With r2SCAN+rVV10, we obtain for the band of the C-H stretch of CH bonded to two C and Ir (4 modes per cell) at the reacting site after the step O-H* + Ir(MeCp)(chd) → O-Ir(chd)* + MeCpH (chd = 1,3-cyclohexadiene) on (101)-oriented alpha-cristobalite SiO2 with 4.9 Q3 Si-OH surface sites per nm² (computational cell 1.6 nm² in area) (remark: the product may have lower forms) a mean length of the stretching bonds of 1.086 Å and a Cartesian force constant between the bond's two atoms (along the bond) of 32.1 eV/Å².